DFT results

[optB86b-vdW] MgPdS2Cl2 (#164): theoretical least direct gap = 1.25 eV
[rev-vdW-DF2] GeBrF (#62): formation energy = -1.3 eV per atom
[r2SCAN+D4] NbOF2 (#5): volume = 13 Å³ per atom
[r2SCAN+rVV10] Cs2CuGeBr2Cl4 (#139), no spin: volume = 27 Å³ per atom